Simulation summary

With AMSET (on r²SCAN's bands), we obtain for orthorhombic LaTeI (Pmmn) a mobility of electrons in the photodiode of 2.1 cm²/(V s) and a mobility of holes in the photodiode of 16.2 cm²/(V s).
Calculations on tetragonal Mg2SnGeAs4 (I-4) with Boltzmann equation in r²SCAN yield a share of the lattice thermal conductivity that is tunnelling between modes at 300 K by the Boltzmann equation in r2SCAN of 1.00 %, a ratio of the best direction's lattice thermal conductivity to the worst's at 300 K by the Boltzmann equation in r2SCAN of 1.05, a lattice thermal conductivity in its worst direction at 300 K by the Boltzmann equation in r2SCAN of 13.27 W/(m K), a mean width of the phonons, as a share of their frequency, at 300 K by the Boltzmann equation in r2SCAN of 0.70 % and a mean lattice thermal conductivity at 300 K by the Boltzmann equation in r2SCAN of 13.50 W/(m K).
With DFT (r2SCAN), we obtain for tetragonal HfCuGeAs(112) surface (P4/nmm) a surface energy of 1.23 J/m2.
With HSEsol, we obtain for spinel CdRh2O4 a calculated least direct gap of 2.72 eV, a density of 7.77 g/cm³ and an energy above competing phases of -95 meV/atom.
With Meep, on r²SCAN, we obtain for B2 RhGa (gap: HSE06, wavelength: 193, period: 100, width: 30, height: 150) a wire-grid extinction ratio at 193 nm of 29.9 dB and a wire-grid transmittance at 193 nm of 27 %.
Calculations on cubic FeN (F-43m) with DFT (r2SCAN) yield a density of 5.30 g/cm³, an energy above competing phases of -106 meV/atom and a cohesive energy of 4.88 eV/atom.
With r²SCAN+rVV10, we obtain for trigonal La4Ge2I3 (P-3m1) a density of 5.64 g/cm³, an energy above competing phases of 10 meV/atom, a cohesive energy of 4.67 eV/atom and a states at Fermi level of 0.35 per eV per atom.
With phonons alone in r²SCAN, at 300 K, we obtain for orthorhombic PrRe2Si2 (Imma) a mean free path of electrons at 300 K in r2SCAN of 8.5 nm.